Computed values

We ran DFT-r2SCAN on B migration by the interstitial mechanism in LaAlO3 (rhombohedral, charge +3) (remark: this method missed its lab check) and found that its ΔEm for migration in the (0 0 1) plane is 1.64 eV.